Simulation summary

Tl3RhF6 (Fm-3m) by BSE on r²SCAN -> F K-edge XLD 0.00 Mb, E_CBM − E_peak for the first F K-edge XANES peak (BSE) 2.3 eV
La2MgMnO6 (R-3), gap: HSE06, wavelength: 193, thickness: 500 by r²SCAN+U -> calculated Kane energy at the minimum direct band gap 0.00 eV
Zr5CuBi3 (P6_3/mcm) by r²SCAN+rVV10 -> net spin moment 0.0 Bohr magnetons per atom
perovskite BiInO3 (Pna2_1) by derived from AMSET without the carriers' screening of phonons (r²SCAN's bands fitted to HSE06's, with spin-orbit coupling), and from the phonons' Boltzmann equation (r²SCAN) -> ZT_max (n-type, T = 900 K, κph scaled from 300 K) 0.154
Sr6YSc(BO3)6 (R-3) by r²SCAN -> r2SCAN phonon thermal conductivity in the a direction at 300 K from Boltzmann transport theory 1.54 W/m-K, lattice contribution to the thermal conductivity along b at 300 K (Boltzmann transport, r2SCAN meta-GGA) 1.54 W/m-K, lattice contribution to the c-axis thermal conductivity at 300 K from Boltzmann transport theory at the r2SCAN level 1.83 W/m-K, phonon MFP at 50% of cumulative κL at 300 K from the Boltzmann transport equation with r2SCAN 15.4 nm, average lattice thermal conductivity κL at 300 K without isotope scattering (Boltzmann transport equation, r2SCAN) 1.65 W/m-K, relative weight of four-phonon processes in the scattering of heat-conducting phonons at 300 K (r2SCAN Boltzmann transport) 12.5 %
TiSn2O6 (P4_2/mnm) by ensemble Monte Carlo (on r²SCAN's valleys corrected by HSE06) -> drop in electron drift velocity from its peak to its value at twice the peak field 20 %, maximum of the electron velocity–field curve 1.501 10⁷ cm/s, electric field to reach 90% of the maximum electron drift velocity 590 kV/cm, MC-simulated electron mobility μn along the applied field 110 cm²/(V s), field Ep at the maximum of the electron velocity-field characteristic 1000 kV/cm, average energy per electron in an electric field of 100 kV/cm 0.050 eV
Sr2BeSi2O7 (P-421m) by r²SCAN -> r2SCAN phonon thermal conductivity in the a direction at 300 K from Boltzmann transport theory 5.03 W/m-K, lattice contribution to the thermal conductivity along b at 300 K (Boltzmann transport, r2SCAN meta-GGA) 5.03 W/m-K, lattice contribution to the c-axis thermal conductivity at 300 K from Boltzmann transport theory at the r2SCAN level 4.30 W/m-K, phonon MFP at 50% of cumulative κL at 300 K from the Boltzmann transport equation with r2SCAN 41.3 nm, average lattice thermal conductivity κL at 300 K without isotope scattering (Boltzmann transport equation, r2SCAN) 4.82 W/m-K, relative weight of four-phonon processes in the scattering of heat-conducting phonons at 300 K (r2SCAN Boltzmann transport) 6.0 %
Na2WO4 (Fd-3m) by r²SCAN -> E_f -2.3 eV atom⁻¹; vs observed: formation enthalpy = -370.2 kcal/mol (298 K)